RbSnCl2F in Cmcm
functional: r²SCAN+rVV10
highest Γ-point phonon frequency without LO–TO splitting: 265 cm^-1

Rb$_2$SbF$_5$ (rubidium pentafluoroantimonate) in Cmcm
functional: r²SCAN
highest Γ-point phonon frequency without LO–TO splitting: 541 cm^-1
Raman shift of the strongest line from 120 to 400 cm⁻¹: 383 cm^-1
differential Raman cross-section per unit volume of the most intense peak between 120 and 400 cm⁻¹: 12.2 10⁻⁹ per cm and steradian
total Raman dS/dΩ (non-LO modes, 120–400 cm⁻¹): 36.4 10⁻⁹ per cm and steradian
peak area of the strongest Raman mode in the 120–400 cm⁻¹ region normalized to the area of the entire spectrum: 13 %